DFT results

Within r2SCAN ΔSCF on r2SCAN+rVV10 geometries, a C atom (in C6H17N2OZr; bonded to 2 H, N and C; one of 2 alike) of the adsorbed product of the step O-Zr(NEtMe)3* + H2O → O-Zr(NEtMe)2(OH)* + HNEtMe (earlier: Zr(NEtMe)4 binds at O-H and loses NEtMe as HNEtMe) on hydroxylated (0001) surface of hexagonal La<sub>2</sub>O<sub>3</sub> with 10.0 OH groups per nm² (θ = 0.83 nm⁻²) (remark: its lab check passed, but had no case like this; one of several forms of this termination; the surface is metastable, as it has a lower form; the product may have lower forms; a little less sure, as it converged slowly) is found to have an E<sub>B</sub>(C 1s) (adsorbate-free surface E<sub>vac</sub> = 0, calibrated to one experimental line) of 289.47 eV.

the reaction Rh(Me-amd)(CO)2* → Rh(CO)2* + Me-amd* on Rh(111) precovered with 10.2 O per nm² (1.57 nm² cell, Me-amd: N,N'-dimethylacetamidinate) was studied in rev-vdW-DF2 (remark: DFT didn't follow the whole path), where its transition-state Rh–N bond length for the bond being broken equals 3.20 Å, its absolute value of the transition-state imaginary frequency, frozen slab equals 167 cm^-1, its Bader charge on the adsorbate in the transition state (net) equals 0.03 e and its zero-point energy contribution to the forward activation barrier equals -0.02 eV.

Within r2SCAN+rVV10, the reaction B-O + HBr → B-Br + H-O of one molecule with one B-O bond in B- and P-doped silica glass with B:P:Si = 3:2:14 (simulated as Si<sub>28</sub>B<sub>6</sub>P<sub>4</sub>O<sub>75</sub>) (at the saddle point for cleavage of one representative 1.35 Å bond between the attacked B, bound to 3 O, and the leaving O, bridging 1 B and 1 Si at 142°) (remark: the glass is a bond-switching model; the highest of 2 saddles) is found to have a net charge on the attacked B by Bader partitioning of 2.36 e, an atoms-in-molecules (AIM) net charge of the leaving oxygen of -1.52 e, a partial charge (Bader) on the molecule's Br of -0.61 e and a Bader charge on the transferred H atom of 0.62 e.

Within LDA on r2SCAN+rVV10 geometries, (001)-oriented polar orthorhombic Hf<sub>0.5</sub>Zr<sub>0.5</sub>O<sub>2</sub> (space group Pca2_1) between short-circuited (110)-oriented molybdenum electrodes (8 cation planes thick, ordered alloy, bcc Mo strained to fit the film, abrupt single-domain model, polarization counted from cubic fluorite, with 1/2 O removed and 1/2 N added for each outermost cation at its top interface, at the bottom electrode) (remark: the same calculation in r2SCAN+rVV10 missed its lab check; includes any change in the interface's bonding) is found to have a ΔΦ<sub>B</sub> for electrons (P away from electrode − P toward electrode) of 0.03 eV.

Within ωB97M-V/SMD//B3LYP-D4, the second saddle point along the reaction path for In–N bond rupture by H<sub>3</sub>PO<sub>4</sub> in water-solvated InCl<sub>2</sub>(H<sub>2</sub>O)-NHIn(OH)<sub>2</sub>(H<sub>2</sub>O) (cluster model for InN) (3 further explicit waters, etchant at 1 mol/L, a path on which the metal first binds the new group; at this point: In-O forms) is found to have a WBI(In–N_leaving) of 0.44, a net atomic charge of the indium centre from intrinsic atomic orbitals of 1.29 e, an IAO charge on the leaving N of -0.99 e and an In-O WBO (bond being formed) of 0.08.

Within PBEsol ΔSCF on r2SCAN geometries, the Li<sub>i</sub>-Be<sub>Ga</sub> complex in zinc-blende gallium(III) arsenide (#216) (charge 0, atom: As with 1 Be at 2.35 Å, 3 Ga at 2.46 to 2.49 Å and 1 Li at 2.68 Å, 2.3 Å from the defect) (remark: such values missed their lab check; one k-point can split like atoms by about 0.3 eV) is found to have a ΔE<sub>B</sub>(As 3d) relative to the perfect crystal of -0.08 eV.

the aqueous conversion of [Pb(H2PO4)2(H2O)3] (roughly square pyramidal, singlet, ligand bound by 2 phosphoryl O, protonated at phosphoryl O ×4) to [Pb(H2PO4)2(H2O)2] (seesaw, singlet, ligand bound by 2 phosphoryl O, protonated at phosphoryl O ×4) (balanced by liquid water; ligand, in any protonation state: phosphate) was studied in r2SCAN-D4/SMD//B3LYP-D4 with no outer waters (remark: not checked against measurements), where its ΔG°(25 °C) equals -10.1 kJ mol⁻¹.

An O atom (bonded to 2 Ga and 1 Zn; to 2 Ga without the defect; 3.18 Å from the defect) at an O vacancy (charge 0; the missing O was bonded to 2 In, 1 Ga and 1 Zn; nearest metals In at 1.9 Å, Ga at 2.2 Å, Zn at 2.4 Å, In at 2.8 Å and Ga at 3.5 Å) in a-In–Ga–Zn–O with cation ratio In:Ga:Zn = 2:3:1 was studied in r2SCAN (remark: not checked against measurements; a learned potential made the glass; with the core hole its sign may differ), where its O 1s binding energy shift without final-state effects, relative to the O average in the defect-free film equals -0.51 eV and its ΔE<sub>B</sub>(O 1s, initial state) with respect to the same site in the defect-free cell equals 0.12 eV.